HfZrRu₂Te₂ in P4̄m2, No. 115
functional: Meep, on r²SCAN with the gap of HSE06
polarization extinction ratio (PER) of the wire grid at 365 nm: 51.7 dB
optical transmission through the wire-grid polarizer (WGP) at 365 nm: 53 %

W3MoRe2C6 in P-6
functional: Meep, on r²SCAN
polarization extinction ratio (PER) of the wire grid at 365 nm: 58.6 dB
optical transmission through the wire-grid polarizer (WGP) at 365 nm: 58 %

MgHf₂CoNi₂Sb₃ in P3m1, No. 156, gap: HSE06, wavelength: 365, period: 100, width: 30, height: 100
functional: Meep, on r²SCAN with the gap of HSE06
polarization extinction ratio (PER) of the wire grid at 365 nm: 32.1 dB
optical transmission through the wire-grid polarizer (WGP) at 365 nm: 71 %

rock-salt lead sulfide, gap: HSE06, wavelength: 365, period: 50, width: 15, height: 150
functional: Meep, on r²SCAN with the gap of HSE06
polarization extinction ratio (PER) of the wire grid at 365 nm: 47.3 dB
optical transmission through the wire-grid polarizer (WGP) at 365 nm: 78 %

Ti₂TaRe₃ in P3̄m1, No. 164
functional: Meep, on r²SCAN
polarization extinction ratio (PER) of the wire grid at 365 nm: 57.5 dB
optical transmission through the wire-grid polarizer (WGP) at 365 nm: 57 %

rutile ruthenium dioxide
functional: Meep, on r²SCAN
polarization extinction ratio (PER) of the wire grid at 365 nm: 16.0 dB
optical transmission through the wire-grid polarizer (WGP) at 365 nm: 70 %

W₄Re₃CN₂ in P6̄m2, No. 187
functional: Meep, on r²SCAN
polarization extinction ratio (PER) of the wire grid at 365 nm: 42.8 dB
optical transmission through the wire-grid polarizer (WGP) at 365 nm: 62 %

NaCl-type scandium arsenide
functional: Meep, on r²SCAN
polarization extinction ratio (PER) of the wire grid at 365 nm: 30.0 dB
optical transmission through the wire-grid polarizer (WGP) at 365 nm: 65 %

TaRuSb in F4̄3m, No. 216, gap: G0W0, wavelength: 365, period: 100, width: 30, height: 150
functional: Meep, on r²SCAN with the gap of G0W0@r²SCAN
polarization extinction ratio (PER) of the wire grid at 365 nm: 43.5 dB
optical transmission through the wire-grid polarizer (WGP) at 365 nm: 62 %

TaNb₂VIr₄Ge₄ in Pmm2, No. 25, gap: HSE06, wavelength: 365, period: 100, width: 27, height: 150
functional: Meep, on r²SCAN with the gap of HSE06
polarization extinction ratio (PER) of the wire grid at 365 nm: 57.1 dB
optical transmission through the wire-grid polarizer (WGP) at 365 nm: 65 %

NiGeTe in Pbca, No. 61
functional: Meep, on r²SCAN
polarization extinction ratio (PER) of the wire grid at 365 nm: 33.7 dB
optical transmission through the wire-grid polarizer (WGP) at 365 nm: 67 %

HgSn₂Ge₄SiAs₂ in I4̄m2, No. 119
functional: Meep, on r²SCAN
polarization extinction ratio (PER) of the wire grid at 365 nm: 48.5 dB
optical transmission through the wire-grid polarizer (WGP) at 365 nm: 60 %

Bi₂SeS₂ in Pnma, No. 62, gap: HSE06, wavelength: 365, period: 100, width: 30, height: 113
functional: Meep, on r²SCAN with the gap of HSE06
polarization extinction ratio (PER) of the wire grid at 365 nm: 44.7 dB
optical transmission through the wire-grid polarizer (WGP) at 365 nm: 65 %

Li4CuAgSb2 in Pmma
functional: Meep, on r²SCAN+rVV10
polarization extinction ratio (PER) of the wire grid at 365 nm: 35.7 dB
optical transmission through the wire-grid polarizer (WGP) at 365 nm: 63 %

AgSi₂As₃ in Imm2, No. 44
functional: Meep, on r²SCAN
polarization extinction ratio (PER) of the wire grid at 365 nm: 46.4 dB
optical transmission through the wire-grid polarizer (WGP) at 365 nm: 61 %

PtSi₂ in Cmce, No. 64
functional: Meep, on r²SCAN
polarization extinction ratio (PER) of the wire grid at 365 nm: 38.5 dB
optical transmission through the wire-grid polarizer (WGP) at 365 nm: 64 %

TiW₈Bi in P4/nmm, No. 129
functional: Meep, on r²SCAN
polarization extinction ratio (PER) of the wire grid at 365 nm: 39.3 dB
optical transmission through the wire-grid polarizer (WGP) at 365 nm: 64 %

Mg₂Cd₈Sb₃As₁₇ in C2, No. 5
functional: Meep, on r²SCAN+rVV10 with the gap of HSE06
polarization extinction ratio (PER) of the wire grid at 365 nm: 47.6 dB
optical transmission through the wire-grid polarizer (WGP) at 365 nm: 60 %

tetragonal perovskite SrTcO₃
functional: Meep, on r²SCAN with the gap of HSE06
polarization extinction ratio (PER) of the wire grid at 365 nm: 28.3 dB
optical transmission through the wire-grid polarizer (WGP) at 365 nm: 65 %

TaNi₂Te₂ in Pnma, No. 62
functional: Meep, on r²SCAN
polarization extinction ratio (PER) of the wire grid at 365 nm: 32.0 dB
optical transmission through the wire-grid polarizer (WGP) at 365 nm: 65 %

WRe2N in P3m1
functional: Meep, on r²SCAN
polarization extinction ratio (PER) of the wire grid at 365 nm: 52.3 dB
optical transmission through the wire-grid polarizer (WGP) at 365 nm: 55 %

Li₃AgPb₂Te₄ in P3̄m1, No. 164
functional: Meep, on r²SCAN+rVV10 with the gap of HSE06
polarization extinction ratio (PER) of the wire grid at 365 nm: 60.5 dB
optical transmission through the wire-grid polarizer (WGP) at 365 nm: 58 %

Ga₂BiSb₂ in R3m, No. 160
functional: Meep, on r²SCAN
polarization extinction ratio (PER) of the wire grid at 365 nm: 37.0 dB
optical transmission through the wire-grid polarizer (WGP) at 365 nm: 63 %

Sc₃Os₃Ge₂B in P6̄2m, No. 189, gap: HSE06, wavelength: 365, period: 100, width: 30, height: 120
functional: Meep, on r²SCAN
polarization extinction ratio (PER) of the wire grid at 365 nm: 38.9 dB
optical transmission through the wire-grid polarizer (WGP) at 365 nm: 67 %

Ag₂PbTe₂ in P3̄m1, No. 164, gap: HSE06, wavelength: 365, period: 100, width: 30, height: 150
functional: Meep, on r²SCAN with the gap of HSE06
polarization extinction ratio (PER) of the wire grid at 365 nm: 36.9 dB
optical transmission through the wire-grid polarizer (WGP) at 365 nm: 66 %

Sc₂MgIr₂Sb₂ in P4̄m2, No. 115
functional: Meep, on r²SCAN with the gap of HSE06
polarization extinction ratio (PER) of the wire grid at 365 nm: 43.1 dB
optical transmission through the wire-grid polarizer (WGP) at 365 nm: 61 %

Sr₂Fe₃Al₉ in Cmcm, No. 63, gap: HSE06, wavelength: 365, period: 100, width: 30, height: 150
functional: Meep, on r²SCAN
polarization extinction ratio (PER) of the wire grid at 365 nm: 32.9 dB
optical transmission through the wire-grid polarizer (WGP) at 365 nm: 67 %

Y₂In₂Te₃Se in R3m, No. 160
functional: Meep, on r²SCAN with the gap of HSE06
polarization extinction ratio (PER) of the wire grid at 365 nm: 40.8 dB
optical transmission through the wire-grid polarizer (WGP) at 365 nm: 57 %

Sc₃Ni₂AuSnSb₂ in P3m1, No. 156
functional: Meep, on r²SCAN with the gap of HSE06
polarization extinction ratio (PER) of the wire grid at 365 nm: 37.6 dB
optical transmission through the wire-grid polarizer (WGP) at 365 nm: 63 %

Ni3CoO7 in P-1, gap: HSE06, wavelength: 365, period: 100, width: 30, height: 150
functional: Meep, on r²SCAN
polarization extinction ratio (PER) of the wire grid at 365 nm: 24.3 dB
optical transmission through the wire-grid polarizer (WGP) at 365 nm: 65 %

Y₃HfInAlSi₄ in Pm, No. 6, gap: HSE06, wavelength: 365, period: 100, width: 30, height: 150
functional: Meep, on r²SCAN
polarization extinction ratio (PER) of the wire grid at 365 nm: 35.8 dB
optical transmission through the wire-grid polarizer (WGP) at 365 nm: 66 %

half-Heusler TiNiGe
functional: Meep, on r²SCAN with the gap of HSE06
polarization extinction ratio (PER) of the wire grid at 365 nm: 43.0 dB
optical transmission through the wire-grid polarizer (WGP) at 365 nm: 62 %